formula & space group & functional & calculated band gap [eV] \\
\hline
Ca2PdO4 & Fd-3m & PBEsol+DMFT & 0.00 \\